With r2SCAN, we obtain for ScNb3Sn2C2 in P3m1 an interband part of Im ε(ω) at a photon energy of 3 eV of 15 and an interband part of Im ε(ω) at a photon energy of 5 eV of 12. With HSE06, we obtain for FrRb$_2$Ga$_9$ in I-4m2 a computed energy band gap of 0.47 eV. With r2SCAN, we obtain for Mn2AlSi in I4/mmm a Mn 3d PDOS per atom integrated over occupied states of 5.9, an occupied Mn 3d band centre relative to E$_F$ of -2.50 eV, an Al 3p PDOS per atom integrated over occupied states of 2.4, an occupied Al 3p band centre relative to E$_F$ of -4.66 eV, a Si 3p PDOS per atom integrated over occupied states of 3.1 and an occupied Si 3p band centre relative to E$_F$ of -4.48 eV. With r2SCAN, we obtain for Sc$_4$AgAl$_{12}$ in Im-3m a reflectance (λ = 450 nm) of 55 %, a reflectance (λ = 550 nm) of 63 %, a reflectance (λ = 633 nm) of 64 % and a reflectance (λ = 650 nm) of 64 %. Calculations on Sc$_3$N$_2$ in P-3m1 with r2SCAN yield a Re ε$_r$ at 633 nm wavelength of -4.3 and an imaginary relative permittivity (2nk) at 633 nm of 11. With r2SCAN shifted to the HSE06 gap, we obtain for half-Heusler MgAgSb a refractive index n (λ → ∞) of 3.73, an ε$_∞$ of 13.9, a n at 589 nm of 4.04, a direct-transition absorption onset at α = 1 × 10⁴ cm⁻¹ of 0.97 eV, a computed offset of the absorption onset above the band gap of 0.10 eV and a direct-transition absorption onset at α = 10 × 10⁴ cm⁻¹ of 1.74 eV. With r2SCAN+rVV10, we obtain for Na$_6$PbI$_8$ in Fm-3m a computed direct band gap with SOC of 3.13 eV. With HSE06, we obtain for C$_7$H$_5$Br$_2$NO in P2$_1$2$_1$2$_1$ a computed energy band gap of 4.92 eV. Calculations on CrSi$_4$O$_{10}$ in P-1 with r2SCAN+U yield a C$_{24}$ of 10.8 GPa, a C$_{25}$ of -5.7 GPa, a C$_{26}$ of -14.4 GPa, a C$_{34}$ of -2.5 GPa, a C$_{35}$ of 1.1 GPa and a C$_{36}$ of -2.1 GPa. With HSE06, we obtain for Ba$_3$RhO$_5$ in P4/mbm a computed energy band gap of 1.20 eV. With HSE06, we obtain for CaTi$_4$(AsO$_4$)$_6$ in R-3 a computed minimum vertical gap between the valence and conduction bands of 4.87 eV and a computed fundamental gap including spin–orbit effects of 4.86 eV. With r2SCAN+U shifted to the HSE06 gap, we obtain for Y$_2$MgVO$_6$ in R-3 a refractive index n (λ → ∞) of 2.09, an ε$_∞$ of 4.38, a n at 589 nm of 2.17, a birefringence in the long-wavelength limit of 0.023, a Δn(589 nm) of 0.003 and an Abbe number of 13. With r2SCAN+rVV10, we obtain for Pt3GeBi5 in P31m a plasma frequency of 4.50 eV, an rms electron group velocity at E$_F$ of 7.01 ×10⁵ m/s, a ρ$_0$ × λ of 18.2 ×10⁻¹⁶ Ω m², a ħω_p,min of 4.36 eV, an ω$_p$,max of 4.76 eV and a resistivity × MFP along the best axis of 18.1 ×10⁻¹⁶ Ω m². Calculations on Ba$_2$PtAuAs$_2$ in P-6m2 with r2SCAN+rVV10 (remark: metallic, and in good metals electrons carry most of the heat) yield a Pugh's ratio B/G of 2.03, a longitudinal sound velocity of 3.66 km/s, a transverse acoustic velocity of 2.00 km/s, a Debye velocity of 2.23 km/s, a Debye temperature (Θ$_D$) of 223 K and a theoretical minimum κ$_L$ of 0.48 W m-1 K-1. With r2SCAN, we obtain for Zr$_{11}$Os$_4$ in Fm-3m (remark: metallic, and in good metals electrons carry most of the heat) a Pugh's ratio B/G of 3.38, a longitudinal sound velocity of 4.57 km/s, a transverse acoustic velocity of 2.10 km/s, a Debye velocity of 2.37 km/s, a Debye temperature (Θ$_D$) of 258 K and a theoretical minimum κ$_L$ of 0.65 W m-1 K-1. With r2SCAN+rVV10 shifted to the HSE06 gap, we obtain for C18H15BrNO3P in P-1 a refractive index n (λ → ∞) of 1.74, an ε$_∞$ of 3.02, a n at 589 nm of 1.78, a birefringence in the long-wavelength limit of 0.083, a Δn(589 nm) of 0.093 and an Abbe number of 25. Calculations on Ti$_2$PdPtAl$_2$ in P-6m2 with r2SCAN yield a mean Bader atomic volume of titanium of 10.8 Å³, a mean Bader atomic volume of palladium of 25.2 Å³, a mean Bader atomic volume of platinum of 29.1 Å³ and a mean Bader atomic volume of aluminum of 8.0 Å³. Calculations on Ca$_2$NiRh$_3$Ge$_4$ in P-4m2 with r2SCAN yield an E$_{form}$ of -0.68 eV atom⁻¹. Calculations on SrAu$_{10}$Sn in Pmmm with r2SCAN yield a DOS at E$_F$ of 0.37 per eV per atom. With r2SCAN, we obtain for Re$_3$B in Cmcm a reflectance (λ = 450 nm) of 55 %, a reflectance (λ = 550 nm) of 60 %, a reflectance (λ = 633 nm) of 60 % and a reflectance (λ = 650 nm) of 60 %. With r2SCAN, we obtain for SrLa$_2$MgRu in P4/mmm a Re ε$_r$ at 633 nm wavelength of -4.1 and an imaginary relative permittivity (2nk) at 633 nm of 14. With r2SCAN+rVV10, we obtain for La$_8$P$_3$NSe$_4$ in R-3m a mean Bader atomic volume of lanthanum of 22.6 Å³, a mean Bader atomic volume of phosphorus of 30.9 Å³, a mean Bader atomic volume of nitrogen of 20.4 Å³ and a mean Bader atomic volume of selenium of 33.2 Å³. Calculations on Ni$_2$CuAuZn$_4$ in R-3m with r2SCAN yield a cell volume per atom of 12.8 A^3/atom. With r2SCAN, we obtain for PuOs2 in Fd-3m an orbital-resolved DOS at E$_F$ for Pu 6d (eV⁻¹ per Pu atom) of 0.22, an orbital-resolved DOS at E$_F$ for Pu 5f (eV⁻¹ per Pu atom) of 3.50 and an orbital-resolved DOS at E$_F$ for Os 5d (eV⁻¹ per Os atom) of 0.90.